First-principles data

crystal & system & functional & remark & result \\
\hline
ZrO$_{2}$(-111) (monoclinic, hydroxylated, bridging OH at 4.5 nm⁻²) & C atom (bonded to 3 H and Si; one of 3 alike) of intact adsorbed SiMe3(OEt), coverage 0.75 × 10¹⁴ cm⁻² & PBEsol ΔSCF on r²SCAN+rVV10 geometries & its lab check passed, but had no case like this; a bond of the surface opens & E$_{B}$(C 1s) (adsorbate-free surface E$_{vac}$ = 0, calibrated to one experimental line) 289.52 eV \\
bare Ge(100), with buckled dimers (p(2×2)) & C atom (in CH3; bonded to 3 H, and to Ge of the surface) of reacted Pt(MeCp)Me3 (split into C8H13Pt (on Ge) and CH3 (on Ge)), coverage 0.78 per nm² & HSE06 ΔSCF on r²SCAN+rVV10 geometries & its lab check passed, but had no case like this; other products may be lower & E$_{B}$(C 1s) (adsorbate-free surface E$_{vac}$ = 0, calibrated to one experimental line) 288.39 eV \\
bare Pnma-NiSi(010) (shortest cell edge along b) & C atom (bonded to 3 H and N; one of 4 alike) of intact adsorbed W(NtBu)2(NMe2)2, coverage 0.44 × 10¹⁴ cm⁻² & PBEsol ΔSCF on r²SCAN+rVV10 geometries & its lab check passed, but had no case like this; the thin slab distorts; the surface is metastable, as it has a lower form; partly dissociated, with a bond stretched by over 18% & C 1s core-level binding energy relative to E$_{F}$ (calibrated against one experimental peak) 285.44 eV \\
bare Ir(111) & C atom (bonded to O and Co, and to Ir of the surface; one of 3 alike) of intact adsorbed Co(CO)3(NO), coverage 0.98 per nm² & PBEsol ΔSCF on r²SCAN+rVV10 geometries & its lab check passed, but had no case like this; at best metastable, as a reacted form is lower & C 1s core-level binding energy relative to E$_{F}$ (calibrated against one experimental peak) 286.02 eV \\
HfO$_{2}$ (amorphous, 6.7 surface F per nm²) & C atom (bonded to 2 C and O) of intact adsorbed hexafluoroacetylacetone (enol), coverage 0.84 × 10¹⁴ cm⁻² & HSE06 ΔSCF on r²SCAN+rVV10 geometries & its lab check passed, but had no case like this; one small patch, and a learned potential made the glass; the surface is metastable, as it has a lower form; a bond of the surface opens & E$_{B}$(C 1s) (adsorbate-free surface E$_{vac}$ = 0, calibrated to one experimental line) 292.93 eV \\
α-quartz SiO2(10-10) with 7.6 vicinal silanols per nm² & C atom (bonded to 3 H and Al; C-Al 1.95 Å) of intact adsorbed AlMe2Cl, coverage 0.76 per nm² & HSE06 ΔSCF on r²SCAN+rVV10 geometries & its lab check passed, but had no case like this & E$_{B}$(C 1s) (adsorbate-free surface E$_{vac}$ = 0, calibrated to one experimental line) 288.64 eV \\
clean β-Si$_{3}$N$_{4}$(0001) surface & C atom (in C3H7O; bonded to H, O and 2 C) of reacted iPrOH (split into C3H7O (on Si) and H (on N)), coverage 0.67 × 10¹⁴ cm⁻² & r²SCAN ΔSCF on r²SCAN+rVV10 geometries & its lab check passed, but had no case like this; the surface is metastable, as it has a lower form; other products may be lower & E$_{B}$(C 1s) (adsorbate-free surface E$_{vac}$ = 0, calibrated to one experimental line) 291.55 eV \\
bare Pd(111) & C atom (bonded to O and Mo, and to 2 Pd of the surface) of intact adsorbed Mo(CO)6, coverage 0.95 per nm² & RPBE ΔSCF on r²SCAN+rVV10 geometries & its lab check passed, but had no case like this; at best metastable, as a reacted form is lower & C 1s core-level binding energy relative to E$_{F}$ (calibrated against one experimental peak) 285.40 eV \\
hexagonal La$_{2}$O$_{3}$(0001) hydroxylated to 10.0 OH groups/nm² & C atom (in C2H6AlO; bonded to 2 H, C and Al) of the adsorbed product of the step O-AlEt2* + H2O → O-AlEt(OH)* + C2H6 (earlier: AlEt3 monomer binds at O-H and loses Et as C2H6), coverage 0.83 × 10¹⁴ cm⁻² & r²SCAN ΔSCF on r²SCAN+rVV10 geometries & its lab check passed, but had no case like this; one of several forms of this termination; the surface is metastable, as it has a lower form; the product may have lower forms; a little less sure, as it converged slowly & E$_{B}$(C 1s) (adsorbate-free surface E$_{vac}$ = 0, calibrated to one experimental line) 287.84 eV \\
bare Pt(111) slab & C atom (bonded to 2 H, C and S) of intact adsorbed EtSH, coverage 0.94 × 10¹⁴ cm⁻² & RPBE ΔSCF on r²SCAN+rVV10 geometries & its lab check passed, but had no case like this & C 1s core-level binding energy relative to E$_{F}$ (calibrated against one experimental peak) 284.88 eV \\
hydroxylated (0001) surface of α-Al$_{2}$O$_{3}$ with a bridging OH density of 15.3 nm⁻² & C atom (in a molecule with no bond to the surface; bonded to 3 H and C) of intact adsorbed EtCOOH, coverage 0.73 × 10¹⁴ cm⁻² & PBEsol ΔSCF on r²SCAN+rVV10 geometries & - & E$_{B}$(C 1s) (adsorbate-free surface E$_{vac}$ = 0, calibrated to one experimental line) 290.05 eV \\
clean (001)-oriented C54 TiSi$_{2}$ surface & C atom (in C6MoO5; bonded to O and Mo; C-O 1.15 Å, C-Mo 2.05 Å; one of 4 alike) of reacted Mo(CO)6 (split into C6MoO5 (on Si and Ti) and O (on Si and Ti)), coverage 0.64 × 10¹⁴ cm⁻² & RPBE ΔSCF on r²SCAN+rVV10 geometries & its lab check passed, but had no case like this; the thin slab distorts; the surface is metastable, as it has a lower form; other products may be lower & C 1s core-level binding energy relative to E$_{F}$ (calibrated against one experimental peak) 285.91 eV \\
W(110), with half a layer of O in threefold hollows (2×1) & C atom (in C3H9Si; bonded to 3 H and Si; one of 3 alike) of reacted SiMe3Cl (split into C3H9Si (on O) and Cl (on W)), coverage 0.88 per nm² & PBEsol ΔSCF on r²SCAN+rVV10 geometries & its lab check passed, but had no case like this; other products may be lower & C 1s core-level binding energy relative to E$_{F}$ (calibrated against one experimental peak) 284.13 eV \\
bare Cu$_{2}$O (111) substrate & C atom (in C2H5; bonded to 3 H and C) of reacted ZnEt2 (split into C2H5Zn (on Cu and O) and C2H5O (with O from the slab, with no bond to the surface)), coverage 0.81 × 10¹⁴ cm⁻² & HSE06 ΔSCF on r²SCAN+rVV10 geometries & its lab check passed, but had no case like this; another termination may be more stable; the surface is metastable, as it has a lower form; includes a rearrangement of the slab; other products may be lower & E$_{B}$(C 1s) (adsorbate-free surface E$_{vac}$ = 0, calibrated to one experimental line) 290.48 eV \\
H–Si(110) (one Si–H bond per top-layer atom) & C atom (in C5H3F6O2; bonded to H, O and 2 C) of reacted hexafluoroacetylacetone (enol) (turned into C5H3F6O2 (with H from the slab, on Si)), coverage 0.80 × 10¹⁴ cm⁻² & PBEsol ΔSCF on r²SCAN+rVV10 geometries & its lab check passed, but had no case like this; other products may be lower & E$_{B}$(C 1s) (adsorbate-free surface E$_{vac}$ = 0, calibrated to one experimental line) 291.95 eV \\
bare Co(0001) slab & C atom (in C2H5; bonded to 3 H and C) of the adsorbed product of the step ZnEt* → Zn* + Et* (earlier: ZnEt2 dissociates at its bond to Et), coverage 1.19 × 10¹⁴ cm⁻² & PBEsol ΔSCF on r²SCAN+rVV10 geometries & its lab check passed, but had no case like this; the product may have lower forms & C 1s core-level binding energy relative to E$_{F}$ (calibrated against one experimental peak) 284.58 eV \\